DFT results

r²SCAN+rVV10 gives Zr-substituted Ruddlesden-Popper Sr₅Ti₄O₁₃ (2 Zr on Ti sites per 2 f.u.) (lowest arrangement found, stress-free, space group Cc) (remark: not checked against measurements) an effective coordination number of Ti of 5.9, a largest displacement of Ti from its ideal site of 0.16 Å, a mean bond length of Zr of 2.066 Å, a shortest bond of Zr of 2.045 Å, an effective coordination number of Zr of 5.9 and a largest displacement of Zr from its ideal site of 0.02 Å.
r²SCAN+rVV10 predicts that non-polar orthorhombic Hf₀.₂₅Zr₀.₇₅O₂ (space group Pbcn) doped with 3.12 cat.% Ti (zero pressure, one Zr₂₄Hf₇TiO₆₄ SQS) has an effective coordination number of Ti of 5.6, a mean bond length of Ti of 1.968 Å, an effective coordination number of Zr of 5.8, a mean bond length of Zr of 2.095 Å, an effective coordination number of Hf of 5.8 and a mean bond length of Hf of 2.079 Å.